Simulation summary

When a (010)-oriented surface of orthorhombic NbW [No. 65] (film 6.8 angstroms in thickness) is calculated with GGA-PBEsol, the surface formation energy is 3.0 J/m².

We ran GGA-PBEsol on a (11-20)-oriented surface of rhombohedral Li2TaNbO6 [No. 148] (film 10.3 angstroms in thickness) and found that its surface formation energy is 1.1 J/m².